Relaxed structures from a DFT study of the reaction MoBr4* → MoBr3* + Br* on Si-terminated Mo3Si(110) precovered with 7.4 CH3 per nm²

They can include metastable forms and reference structures, such as a clean host or a free molecule. Learned potentials proposed many of the starting structures, and made any amorphous part.

A slab (C10H30Mo48Si24), relaxed in rev-vdW-DF2 with the first 32 atoms held:
112
Lattice="11.9807 0 0 -3.9936 11.2955 0 0 0 25" pbc="T T F"
Si 5.99 0 6
Si 9.984 1.412 6
Si 1.997 2.824 6
Si 5.99 4.236 6
Si -1.997 5.648 6
Si 1.997 7.06 6
Si 5.99 8.472 6
Si -1.997 9.884 6
Mo 0.499 0.706 6.865
Mo 3.494 0.706 6.865
Mo -0.499 3.53 6.865
Mo 8.486 3.53 6.865
Mo 4.493 6.354 6.865
Mo 7.488 6.354 6.865
Mo 0.499 9.178 6.865
Mo 3.494 9.178 6.865
Mo 7.987 0.706 7.729
Mo 5.99 2.118 7.729
Mo 3.994 3.53 7.729
Mo 1.997 4.942 7.729
Mo 0 6.354 7.729
Mo -1.997 7.766 7.729
Mo 7.987 9.178 7.729
Mo 5.99 10.589 7.729
Mo 1.498 2.118 8.594
Mo 10.483 2.118 8.594
Mo 6.489 4.942 8.594
Mo 9.485 4.942 8.594
Mo 2.496 7.766 8.594
Mo 5.491 7.766 8.594
Mo -1.498 10.589 8.594
Mo 1.498 10.589 8.594
Si 4.003 1.415 9.434
Si 7.99 2.827 9.423
Si 0.014 4.231 9.426
Si 4.008 5.631 9.43
Si 7.972 7.077 9.43
Si -0.013 8.476 9.426
Si 3.991 9.88 9.423
Si 7.977 11.292 9.434
Mo 9.452 0.63 10.33
Mo 6.522 0.782 10.329
Mo 2.558 3.552 10.343
Mo 1.465 6.285 10.307
Mo -1.465 6.422 10.308
Mo -2.558 9.155 10.343
Mo 5.464 3.432 10.396
Mo 6.517 9.275 10.396
Mo -0.002 2.107 11.125
Mo 10.001 3.563 11.083
Mo 8 4.954 11.122
Mo 5.99 6.354 11.104
Mo 3.98 7.754 11.121
Mo 1.979 9.145 11.083
Mo 0.002 10.601 11.124
Mo 1.997 0.706 11.178
Mo 7.576 2.267 12.006
Mo 0.441 4.896 11.968
Mo 3.523 5.009 11.981
Mo 8.458 7.697 11.981
Mo -0.44 7.812 11.969
Mo 4.405 10.44 12.007
Mo 4.365 1.922 12.227
Mo 7.615 10.786 12.227
Si 9.965 1.433 12.704
Si 2.015 11.276 12.704
Si 1.98 2.866 12.845
Si 6.023 4.27 12.793
Si -1.97 5.683 12.819
Si 1.97 7.025 12.819
Si 5.957 8.438 12.793
Si -1.981 9.842 12.844
H 8.038 2.385 14.184
H 3.934 10.315 14.188
C 9.086 1.978 14.323
C 2.888 10.728 14.324
C 4.445 1.906 14.454
C 7.537 10.803 14.455
H 0.174 0.379 14.72
H 3.825 1.033 14.721
C 1.396 2.877 14.676
H 0.315 3.077 14.721
C 6.02 4.604 14.678
C 9.835 5.484 14.722
C 2.162 7.217 14.721
C 5.964 8.104 14.678
H -0.317 9.602 14.719
C -1.395 9.824 14.674
H 9.64 2.812 14.774
H 2.328 9.897 14.773
H 5.438 1.752 14.898
H 4.005 2.787 14.937
H 6.71 5.439 14.863
H 5.272 7.273 14.866
H 7.974 9.922 14.938
H 6.545 10.962 14.899
H 6.981 0.251 15.049
H 8.988 1.159 15.047
H 5.021 4.891 15.044
H 8.915 4.949 14.997
H 3.061 7.79 14.988
H 6.963 7.815 15.041
H -1.279 4.944 15.138
H 1.59 1.91 15.165
H 1.92 3.659 15.245
H 2.237 6.217 15.176
H -2.167 6.482 15.186
H 1.278 7.713 15.153
H -1.935 9.054 15.245
H -1.567 10.797 15.16
H 6.351 3.727 15.252
H 5.638 8.984 15.251
